Calculated properties

- amorphous SiO2 surface model (OH coverage = 4.1 nm⁻²), band of the Si-O stretch of OH bonded to Si (mixed with the motion of the slab's own bonds; 4 modes per cell) at the reacting site before the step O-H* + SiH3(NiPr2) → O-SiH3* + HNiPr2, computational cell 1.5 nm² in area: PBEsol (remark: not checked against measurements; one small patch, and a learned potential made the glass; rough, from few k-points) absolute IR intensity A per cell (E ∥ surface, both directions summed) 410 km/mol